Formula; Symmetry; Functional; Result
F-43m CuBr(110) on I-42d CuInS2(110); -; r2SCAN+rVV10; interface dipole -0.49 eV
potassium europium copper chloride K₂EuCuCl₆; P1̄; r2SCAN+U+rVV10; "mean Bader charge (K) 0.88 e; mean Bader charge (Eu) 1.83 e; mean Bader charge (Cu) 0.88 e; mean Bader charge (Cl) -0.75 e"